## amorphous SiO2 film surface with an areal OH density of 4.1/nm², reaction OH* + tBuCOOH → O2CtBu* + H2O (tBuCOOH = pivalic acid), 1.45 nm² supercell, gas pressure 10 Pa
transition-state theory on rev-vdW-DF2//r²SCAN+rVV10 results
remark: this method missed its lab check on sticking probabilities; one patch of a glass that a learned potential made; the saddle covers only part of the step; the slab has a lower form
k_B T² d ln k/dT for the reaction from the adsorbed state at 250 °C: 1.17 eV
log10 k_fwd (k_fwd in s⁻¹, adsorbed reactant) at 250 °C: 1.2
log10 k_r (reverse reaction, k_r in s⁻¹) at 250 °C: 8.1
lg of the reactive collision probability at the surface at 250 °C: -6.6

## amorphous Si3N4, surface groups: 4.3 NH2/nm² + 4.3 NH/nm², reaction [C2H3O2]* + Mo(CO)6 → [C2H3O2]Mo(CO)5* + CO at a full inhibitor layer of acetic acid (bound by AcOH + NH2* → C2H3O2* + NH3; 4.3 per nm²), less one molecule per cell,, 1.16 nm² supercell, gas pressure 10 Pa
transition-state theory on ωB97M-V//r²SCAN+rVV10 results
remark: not checked against measurements; its edge-sharing tetrahedra may be unusually reactive; one patch of a glass that a learned potential made; the slab has a lower form; with estimated vibrations
k_B T² d ln k/dT for the reaction from the adsorbed state at 250 °C: 1.21 eV
log10 k_fwd (k_fwd in s⁻¹, adsorbed reactant) at 250 °C: 1.2
log10 k_r (reverse reaction, k_r in s⁻¹) at 250 °C: 6.4
lg of the reactive collision probability at the surface at 250 °C: -9.9

## amorphous HfO2 with 6.7 OH per nm², reaction O-H* + Hf(OtBu)4 → O-Hf(OtBu)3* + tBuOH (Hf(OtBu)4 = tetrakis(tert-butoxo)hafnium) at a full inhibitor layer of butanethiol (bound by BuSH + OH* → C4H9S* + H2O; 3.3 per nm²), less one molecule per cell,, 1.19 nm² cell, gas at 10 Pa
transition-state theory on rev-vdW-DF2//r²SCAN+rVV10 results
remark: not checked against measurements; an unconfirmed saddle; crowded by its periodic images; one patch of a glass that a learned potential made; with estimated vibrations
k_B T² d ln k/dT for the reaction from the adsorbed state at 250 °C: 0.40 eV
log10 k_fwd (k_fwd in s⁻¹, adsorbed reactant) at 250 °C: 6.5

## bare TiN(100) surface, reaction [C2H5S]* + Ru(tmm)(CO)3 → [C2H5S]Ru(tmm)(CO)2* + CO (Ru(tmm)(CO)3 = tricarbonyl(trimethylenemethane)ruthenium) at a full inhibitor layer of ethanethiol (bound by EtSH → C2H5S* + ½ H2; 5.0 per nm²), less one molecule per cell,, 1.78 nm² supercell, gas pressure 10 Pa
transition-state theory on optB88-vdW//r²SCAN+rVV10 results
remark: not checked against measurements; an unconfirmed saddle; with estimated vibrations
k_B T² d ln k/dT for the reaction from the adsorbed state at 250 °C: 1.70 eV
log10 k_fwd (k_fwd in s⁻¹, adsorbed reactant) at 250 °C: -3.3
log10 k_r (reverse reaction, k_r in s⁻¹) at 250 °C: 10.9
lg of the reactive collision probability at the surface at 250 °C: -11.4

## bare Ru(0001) surface, reaction Ru(tmm)(CO)3 → C7H5O3Ru* + H* (by C-H scission; Ru(tmm)(CO)3 = tricarbonyl(trimethylenemethane)ruthenium) at a full inhibitor layer of trimethylamine (bound by NMe3 → C3H8N* + ½ H2; 3.2 per nm²), 1.57 nm² supercell, gas pressure 10 Pa
transition-state theory on r²SCAN+rVV10 results
remark: not checked against measurements; with estimated vibrations
k_B T² d ln k/dT for the reaction from the adsorbed state at 250 °C: 1.07 eV
log10 of the forward prefactor in s⁻¹ at 250 °C, with the adsorbed state as the initial state: 12.5
log10 k_fwd (k_fwd in s⁻¹, adsorbed reactant) at 250 °C: 2.1
log10 k_r (reverse reaction, k_r in s⁻¹) at 250 °C: 7.8
lg of the reactive collision probability at the surface at 250 °C: -9.8

## bare Cu(111) surface, reaction Hf(NMe2)4 → Hf(NMe2)3* + NMe2* (Hf(NMe2)4 = tetrakis(dimethylamido)hafnium) at a full inhibitor layer of benzotriazole (bound by benzotriazole → C6H4N3* + ½ H2; 4.7 per nm²), 1.48 nm² supercell, gas pressure 10 Pa
transition-state theory on r²SCAN+rVV10 results
remark: not checked against measurements; a surface atom is drawn up, over an unknown barrier; from a constrained structure, not a true saddle; with estimated vibrations
k_B T² d ln k/dT for the reaction from the adsorbed state at 250 °C: 3.76 eV
log10 of the forward prefactor in s⁻¹ at 250 °C, with the adsorbed state as the initial state: 9.9
log10 k_fwd (k_fwd in s⁻¹, adsorbed reactant) at 250 °C: -26.3
lg of the reactive collision probability at the surface at 250 °C: -39.7

## bare W(110), reaction Hf(NEtMe)4 → C12H31HfN4* + H* (by C-H scission; Hf(NEtMe)4 = tetrakis(ethylmethylamido)hafnium) at a full inhibitor layer of butanethiol (bound by BuSH → C4H9* + S* + ½ H2; 2.7 per nm²), 1.48 nm² cell, gas at 10 Pa
transition-state theory on optB88-vdW//r²SCAN+rVV10 results
remark: not checked against measurements; its electronic state is in doubt; the inhibitors move aside, over an unknown barrier; with estimated vibrations
k_B T² d ln k/dT for the reaction from the adsorbed state at 250 °C: 0.84 eV
log10 k_fwd (k_fwd in s⁻¹, adsorbed reactant) at 250 °C: 1.3

## amorphous Al2O3 film surface with an areal OH density of 7.2/nm², reaction [C3H7O]* + Mo(CO)6 → [C3H7O]Mo(CO)5* + CO at a full inhibitor layer of isopropanol (bound by iPrOH + OH* → C3H7O* + H2O; 3.6 per nm²), 1.11 nm² supercell, gas pressure 10 Pa
transition-state theory on optB88-vdW//r²SCAN+rVV10 results
remark: not checked against measurements; one patch of a glass that a learned potential made; the slab has a lower form; with estimated vibrations
k_B T² d ln k/dT for the reaction from the adsorbed state at 250 °C: 1.68 eV
log10 k_fwd (k_fwd in s⁻¹, adsorbed reactant) at 250 °C: -4.0
log10 k_r (reverse reaction, k_r in s⁻¹) at 250 °C: 11.2
lg of the reactive collision probability at the surface at 250 °C: -15.6

## bare Mo(110) surface, reaction [C4H9O3P]H* + Hf(NMe2)4 → [C4H9O3P]Hf(NMe2)3* + HNMe2 (Hf(NMe2)4 = tetrakis(dimethylamido)hafnium) at a full inhibitor layer of butylphosphonic acid (bound by BuPO3H2 → PC4H10O3* + ½ H2; 5.9 per nm²), less one molecule per cell,, 1.54 nm² supercell, gas pressure 10 Pa
transition-state theory on rev-vdW-DF2//r²SCAN+rVV10 results
remark: not checked against measurements; a structure isn't fully relaxed; from a constrained structure, not a true saddle; the reference layer relaxed to a lower form; with estimated vibrations
k_B T² d ln k/dT for the reaction from the adsorbed state at 250 °C: 4.02 eV
log10 k_fwd (k_fwd in s⁻¹, adsorbed reactant) at 250 °C: -29.6
lg of the reactive collision probability at the surface at 250 °C: -45.1

## native copper oxide modeled as Cu2O(100) with 5.6 bridging OH nm⁻², reaction Ru(EtCp)2 → C14H17Ru* + H* (by C-H scission, and then H2O leaves to the gas; Ru(EtCp)2 = bis(ethylcyclopentadienyl)ruthenium) at a full inhibitor layer of (dimethylamino)trimethylsilane (bound by SiMe3(NMe2) + H* → SiC3H9* + C2H7N; 2.8 per nm²), 1.43 nm² supercell, gas pressure 10 Pa
transition-state theory on r²SCAN+rVV10 results
remark: not checked against measurements; a higher saddle may lie on the way; a surface atom is drawn up, over an unknown barrier; an unconfirmed saddle; with estimated vibrations
k_B T² d ln k/dT for the reaction from the adsorbed state at 250 °C: 2.70 eV
log10 of the forward prefactor in s⁻¹ at 250 °C, with the adsorbed state as the initial state: 14.0
log10 k_fwd (k_fwd in s⁻¹, adsorbed reactant) at 250 °C: -12.0
log10 k_r (reverse reaction, k_r in s⁻¹) at 250 °C: 9.1
lg of the reactive collision probability at the surface at 250 °C: -30.3